Calculated properties

VGe2As, nanosheet, +1% biaxial strain in its plane; PBE; mean nearest-neighbor separation: 2.513 angstrom; height difference Δz between the highest and lowest atoms: 4.038 angstrom; shortest bond length from As to its first coordination sphere: 2.459 angstrom; longest center-to-vertex distance in the As coordination polyhedron: 2.667 angstrom
wurtzite aluminum arsenide (P6_3mc), -2% biaxial strain in the (10-10) plane; PBEsol; calculated VBM–CBM gap: 1.37 eV; vs expt.: unstrained AlAs (F-43m): band gap = 2.15 eV (300 K)
AuSe (P63/mmc); PBE+D4; electronic DOS in a window of about ±0.2 eV centered on the Fermi energy: 0.640 states/eV per atom; E − E(C2/m, form 1): 173.4 meV/atom
germanium monosulfide, nanosheet, +2.4% uniaxial strain in its plane, at right angles to a shortest lattice vector, other dimensions held; PBEsol; mean nearest-neighbor separation: 2.376 angstrom; height difference Δz between the highest and lowest atoms: 2.441 angstrom; shortest bond length from S to its first coordination sphere: 2.376 angstrom; longest center-to-vertex distance in the S coordination polyhedron: 2.498 angstrom
ordered In0.5Al0.5P0.5As0.5 (P3m1), -0.5% biaxial strain in the (0001) plane; SevenNet-0+D3(BJ) (machine-learned potential); mean atomic volume: 23.9 A^3/atom
InAlO3 (R3m), +0.8% uniaxial strain along [0001]; SevenNet-l3i5+D3(BJ) (machine-learned potential); strain energy: 0.525 meV/atom; uniaxial stress σ (positive in tension): 1.905 GPa
TiNiAl2 (Pmc2_1); PBEsol; mean atomic volume: 14.1 A^3/atom
Cr2MoO9 (Cmmm); PBE+rVV10L; net magnetization: 0.03 Bohr magnetons per atom
ordered Ga0.5In0.5Sb (P3m1), +1% biaxial strain in the (0001) plane; LDA; mean atomic volume: 31.2 A^3/atom
ordered AlP0.5As0.5 (R3m), +0.5% biaxial strain in the (0001) plane; GW (G0W0@PBE); calculated direct band gap: 2.961 eV
lead(II) oxide, nanosheet, +6% uniaxial strain in its plane, at right angles to a shortest lattice vector; MACE-MPA-0 (machine-learned potential); strain energy: 1.599 meV/atom; uniaxial stress (tension positive): 0.298 N/m
TaMoSe4, nanosheet, +1% uniaxial strain in its plane, at right angles to a shortest lattice vector; SCAN; E_vac − EF: 5.63 eV